Simulation summary

When Na<sub>2</sub>MnF<sub>6</sub> (#162) (antiferromagnetic order between adjacent (11-20) planes) is calculated with PBEsol, the average volume per atom is 12.5 Å3/atom. When NbWMoSe6 (P3m1) is calculated with HSE06 (remark: doubtful: it includes the strain energy of another functional's geometry), the ΔE<sub>f</sub> is -0.76 eV/atom. We ran r2SCAN+D3(BJ) on Hf<sub>2</sub>ZrSe<sub>4</sub>Te<sub>2</sub> (#164) and found that its ΔE<sub>f</sub> is -1.37 eV/atom. When MgCdBeZnS4 (I-4) is calculated with PET-OMAD-S (machine-learned potential), the bulk modulus K is 70 GPa.